With HSE06, we obtain for a (110)-oriented monoclinic Pd₈AgTe₂ surface [C2/m] (thickness t = 7.8 Å) a density of states within about 0.2 eV of the Fermi level of 0.353 states/eV per atom.
Calculations on a (110)-oriented tetragonal Sc₂MoMn surface [P4mm] (thickness t = 8.5 Å) with HSE06 (remark: doubtful: it includes the strain energy of another functional's geometry) yield a surface energy of 1.63 J/m2.
Calculations on Ru substituting for V in tetragonal LaVO4 [I41/amd] (1 in 6) with HSE06 yield a theoretical gap between filled and empty levels of 1.913 eV, a net spin moment of the cell of 1 μB and a largest spin moment on one atom of 0.661 μB.
Calculations on a (112̄0)-oriented hexagonal SrTiSn₃ surface [P6₃/mmc] (thickness t = 6.9 Å) with PBEsol yield a density of states within about 0.2 eV of the Fermi level of 1.033 states/eV per atom.
Calculations on monoclinic strontium orthovanadate [C2] with r2SCAN-L (remark: doubtful) yield a hole mass (harmonic mean over directions) of 2.231 m_e.
With HSE06, we obtain for a (101)-oriented tetragonal Zr₄CoAg surface [P4/mcc] (thickness t = 6.2 Å) a theoretical band gap of 0.00 eV.
Calculations on substitutional vanadium on the scandium site (4-fold site) in orthorhombic Sc₅Co₂Te [Fmmm] (1/20 substitution) with r2SCAN+SOC (remark: doubtful: it includes the strain energy of another functional's geometry) yield a substitution energy of 0.23 eV.
Calculations on a (112̄0)-oriented hexagonal Mg₄IrPtSi₂ surface [P6̄m2] (thickness t = 6.3 Å) with PBEsol yield a work function of 4.14 eV.
With LDA, we obtain for the neutral Arᵢ defect in monoclinic PbSn₅Se₆ [C2/m] (36-site supercell, all Δμ = 0 relative to the elemental phases) (remark: doubtful: it includes the strain energy of another functional's geometry) a formation energy of 2.07 eV.
With rMGGAC, we obtain for the Na_Y defect in M-yttrium tantalate (1/4 substitution) a net spin moment of the cell of 2.004 μB and a largest spin moment on one atom of 0.446 μB.
Calculations on the neutral Va_Ga defect (next to 4 Au and 8 Rh) in tetragonal FeRh₄AuGa₂ [P4/mmm] (32-site supercell, all Δμ = 0 relative to the elemental phases) with r2SCAN (remark: doubtful: it includes the strain energy of another functional's geometry) yield a formation energy of 2.84 eV.
With HSE06, we obtain for a (110)-oriented tetragonal Zr₂TiNbN₄ surface [P4mm] (thickness t = 4.4 Å) a theoretical band gap of 0.00 eV.